First-principles data

InSiO3 [P-31m, No. 162], (0001) face by DFT-r2SCAN → E_surf 1.28 J/m2